{"compound": "Nb2Co3Ru3", "space_group": "Pmmm", "method": "r2SCAN", "remark": "metallic, and in good metals electrons carry most of the heat", "ratio of bulk to shear moduli (K/G)": 1.88, "longitudinal wave speed cL [km/s]": 6.03, "vt [km/s]": 3.36, "mean sound velocity vm [km/s]": 3.75, "Debye temp. [K]": 468, "κph,min [W/(m·K)]": 1.3}
{"compound": "C7H4BrNO3", "space_group": "P21/c", "method": "r2SCAN+rVV10", "mean atoms-in-molecules (AIM) charge on C [e]": 0.18, "mean atoms-in-molecules (AIM) charge on H [e]": 0.12, "mean atoms-in-molecules (AIM) charge on O [e]": -0.72, "mean atoms-in-molecules (AIM) charge on N [e]": 0.38, "mean atoms-in-molecules (AIM) charge on Br [e]": 0.03}